{"compound": "IrCrO₄", "space_group": "I4₁md", "method": "r2SCAN+U", "product of resistivity and electron mean free path along the least favourable axis [×10⁻¹⁶ Ω m²]": 61.0}
{"compound": "GaIrBa₂N", "space_group": "P4/mmm", "method": "r2SCAN+rVV10", "product of resistivity and electron mean free path along the least favourable axis [×10⁻¹⁶ Ω m²]": 28.3}
{"compound": "NiSe₂Br", "space_group": "C2/m", "method": "r2SCAN+rVV10", "product of resistivity and electron mean free path along the least favourable axis [×10⁻¹⁶ Ω m²]": 204}
{"compound": "Zr₃P", "space_group": "P4₂/n", "method": "r²SCAN", "product of resistivity and electron mean free path along the least favourable axis [×10⁻¹⁶ Ω m²]": 37.9}
{"compound": "Al₃ScY₂", "space_group": "P4/mmm", "method": "r²SCAN", "product of resistivity and electron mean free path along the least favourable axis [×10⁻¹⁶ Ω m²]": 27.8}
{"compound": "Al₄RhBaSi₂", "space_group": "P4/mmm", "method": "r²SCAN", "product of resistivity and electron mean free path along the least favourable axis [×10⁻¹⁶ Ω m²]": 34.0}
{"compound": "Sc5Co4Ru", "space_group": "P4/mmm", "method": "r²SCAN", "product of resistivity and electron mean free path along the least favourable axis [×10⁻¹⁶ Ω m²]": 38.6}
{"compound": "Hf3O", "space_group": "R-3c", "method": "r²SCAN", "product of resistivity and electron mean free path along the least favourable axis [×10⁻¹⁶ Ω m²]": 56.9}
{"compound": "InNi₂Sc₆", "space_group": "Immm", "method": "r²SCAN", "product of resistivity and electron mean free path along the least favourable axis [×10⁻¹⁶ Ω m²]": 38.8}
{"compound": "Ag₄Sr₃Ge₂", "space_group": "C2/m", "method": "r²SCAN", "product of resistivity and electron mean free path along the least favourable axis [×10⁻¹⁶ Ω m²]": 153}
{"compound": "Ba2Pt3CuGa4", "space_group": "P-4m2", "method": "r²SCAN", "product of resistivity and electron mean free path along the least favourable axis [×10⁻¹⁶ Ω m²]": 37.0}
{"compound": "Pt₂Sc₇S₂", "space_group": "Imm2", "method": "r²SCAN", "product of resistivity and electron mean free path along the least favourable axis [×10⁻¹⁶ Ω m²]": 125, "degree of transport spin polarisation [%]": 14}
{"compound": "ZrFeSi", "space_group": "Pnma", "method": "r²SCAN", "product of resistivity and electron mean free path along the least favourable axis [×10⁻¹⁶ Ω m²]": 61.0, "degree of transport spin polarisation [%]": -39}
{"compound": "Au₆Ca₅", "space_group": "Immm", "method": "r²SCAN", "product of resistivity and electron mean free path along the least favourable axis [×10⁻¹⁶ Ω m²]": 18.8}
{"compound": "SnPdCa₂", "space_group": "Amm2", "method": "r²SCAN", "product of resistivity and electron mean free path along the least favourable axis [×10⁻¹⁶ Ω m²]": 36.0}
{"compound": "PtPd₆Mo", "space_group": "Amm2", "method": "r²SCAN", "product of resistivity and electron mean free path along the least favourable axis [×10⁻¹⁶ Ω m²]": 23.7, "degree of transport spin polarisation [%]": 10}
{"compound": "Zn₅Pt₂Ir", "space_group": "I4/mmm", "method": "r²SCAN", "product of resistivity and electron mean free path along the least favourable axis [×10⁻¹⁶ Ω m²]": 21.2}
{"compound": "Pt₂Y₃", "space_group": "R-3", "method": "r²SCAN", "product of resistivity and electron mean free path along the least favourable axis [×10⁻¹⁶ Ω m²]": 29.9}
{"compound": "Co₅La₂B₄", "space_group": "C2/m", "method": "r²SCAN", "product of resistivity and electron mean free path along the least favourable axis [×10⁻¹⁶ Ω m²]": 25.7, "degree of transport spin polarisation [%]": 18}
{"compound": "Pt₃CoFe₄", "space_group": "I4/mmm", "method": "r²SCAN", "product of resistivity and electron mean free path along the least favourable axis [×10⁻¹⁶ Ω m²]": 13.6, "degree of transport spin polarisation [%]": 50}
{"compound": "GaIr₂La₂", "space_group": "Immm", "method": "r²SCAN", "product of resistivity and electron mean free path along the least favourable axis [×10⁻¹⁶ Ω m²]": 25.8}
{"compound": "YPd9Ga2", "space_group": "P4/mmm", "method": "r²SCAN", "product of resistivity and electron mean free path along the least favourable axis [×10⁻¹⁶ Ω m²]": 19.7}
{"compound": "MnIBr4", "space_group": "C2/c", "method": "r2SCAN+U+rVV10", "product of resistivity and electron mean free path along the least favourable axis [×10⁻¹⁶ Ω m²]": 299, "degree of transport spin polarisation [%]": 100}
{"compound": "IrFe₃", "space_group": "R-3m", "method": "r²SCAN", "product of resistivity and electron mean free path along the least favourable axis [×10⁻¹⁶ Ω m²]": 13.4, "degree of transport spin polarisation [%]": 42}